Simulation summary

Cs1 Ir2 O6 (Fd-3m); r2SCAN; formation energy from the elements: -1.04 eV per atom
Ca1 Hf2 Mg1 N4 (P2/c); r2SCAN; formation energy from the elements: -1.68 eV per atom
La2 Mg17 O20 (Cmcm); r2SCAN+U; formation energy from the elements: -3.10 eV per atom
Tb2S3 (Pnma); HSE06; formation energy from the elements: -2.31 eV per atom
As4 Ga1 In4 Sb1 (I-4); HSE06; formation energy from the elements: -0.32 eV per atom
Hg3 N12 Nb13 (P-6m2); r2SCAN; formation energy from the elements: -0.94 eV per atom
Be1 Cd2 Te4 Zn1 (I-42m); r2SCAN; formation energy from the elements: -0.51 eV per atom
B1 Cu1 Se2 (Pna2_1); HSE06+D3; formation energy from the elements: -0.23 eV per atom
Fe1 Mn2 Nb1 Si1 Zr1 (Cmc2_1); r2SCAN; formation energy from the elements: -0.36 eV per atom
AuTiTe4 (P21/m); r2SCAN+D4; formation energy from the elements: -0.35 eV per atom
BaCd4Al12TeSe8S12 (Fmm2); r2SCAN+rVV10; formation energy from the elements: -1.10 eV per atom
Ba1 F1 I1 Pb1 Se1 (P4/nmm); optB86b-vdW; formation energy from the elements: -1.99 eV per atom
Cu3 O4 Tl1 (P4/mmm); r2SCAN+U+rVV10; formation energy from the elements: -0.66 eV per atom
NiZrTe2 (P3m1); r2SCAN; formation energy from the elements: -0.73 eV per atom
Ba1 O6 Sr1 Te2 (P2_1); r2SCAN+rVV10; formation energy from the elements: -2.16 eV per atom
Co1 Ni1 Si2 (Pmn2_1); r2SCAN; formation energy from the elements: -0.45 eV per atom
Ag3 O6 Pb1 Zn2 (C2/m); r2SCAN; formation energy from the elements: -0.83 eV per atom
Li2 Mo2 O8 Zn1 (R3); r2SCAN+U; formation energy from the elements: -2.04 eV per atom
Al1 Cu1 Zn2 (R3m), no spin; r2SCAN; formation energy from the elements: -0.04 eV per atom
Ge4 S1 Se3 (Pmn2_1); HSE06; formation energy from the elements: -0.16 eV per atom
Cd2 N3 Ti4 (R-3m); r2SCAN; formation energy from the elements: -1.37 eV per atom
cubic trimagnesium dinitride; r2SCANh; formation energy from the elements: -0.92 eV per atom; vs measured: formation enthalpy -461 kJ/mol (cubic)
F7 Sn1 Y1 (P2_1); r2SCAN+rVV10; formation energy from the elements: -3.55 eV per atom
Pb1 Ta2 (P4/nmm); r2SCAN; formation energy from the elements: 0.22 eV per atom
La7 O12 Sb1 (R-3); r2SCAN+rVV10; formation energy from the elements: -3.36 eV per atom
MnCoNiGe (F-43m); r2SCAN; formation energy from the elements: -0.29 eV per atom
HfTi2O6 (P-1); r2SCAN+rVV10; formation energy from the elements: -3.49 eV per atom
Cu2GeSeS2 (Imm2); HSE06; formation energy from the elements: -0.42 eV per atom
Ag1 Cl1 Ir2 P2 (P4/nmm); r2SCAN; formation energy from the elements: -0.54 eV per atom
C3 Ta1 Ti2 (Cmmm); r2SCAN; formation energy from the elements: -0.95 eV per atom
ZnAu2O4 (C2/m); HSEsol; formation energy from the elements: -0.49 eV per atom
reedmergnerite (NaSi3BO8); r2SCAN+rVV10; formation energy from the elements: -2.90 eV per atom